Simulation summary

* Br2Cl4Cs2Te [I4/mmm, No. 139]: DFT-HSE06 calculated direct band gap 3.372 eV
* InMg2Y3 [P4/mmm, No. 123], (110) slab, 5.3 Å thick film: DFT-PBEsol density of states within about 0.2 eV of the Fermi energy 1.387 states/eV per atom